DFT results

Task: estimate the r²SCAN molecular dynamics result for one impact of a neutral 25 eV Ar atom on H-covered Si(111) with one H adsorbed on each first-layer Si atom (normal incidence, impact parameter 1.72 Å to H (1.5 Å above the top) and 1.72 Å to Si (at the top), slab at 0 K, depths below the host's highest atom, negative above it) (remark: one trajectory, not a mean).
Answer: potential energy change at 39.7 fs 9.33 eV, potential energy change at 47.6 fs 9.70 eV, potential energy change at 75.4 fs 16.78 eV, potential energy change at 205.8 fs 15.49 eV, potential energy change at 369.1 fs 13.61 eV and potential energy change at 532.1 fs 11.13 eV

Task: estimate the r²SCAN molecular dynamics result for the recoil ejection of H from the surface of hydroxylated monoclinic HfO2(-111) with 2.3 singly coordinated and 2.3 bridging OH groups per nm² (1.31 nm² slab at 0 K, outermost H with 1 bond to substrate O, launched at 5.892 eV along the outward normal, single run).
Answer: potential energy change at 1.69 fs 1.75 eV, potential energy change at 3.93 fs 3.93 eV, potential energy change at 8.69 fs 5.02 eV, potential energy change at 16.61 fs 5.17 eV and potential energy change at 24.5 fs 5.19 eV